Calculated properties

2H-CuAlO2 (space group P63/mmc), (10-10) surface, 4.9 Å film by HSE06 → calculated direct gap Eg,dir 4.048 eV
Fe₃Co₂Pt₇Ni₂ (space group P4/mmm) by PET-OMat-S (machine-learned potential) → shear modulus (VRH average) 89.08 GPa, Young's modulus E in the Hill approximation 226.9 GPa, C11 322.2 GPa, C12 52.53 GPa, C13 125.3 GPa, C33 254.2 GPa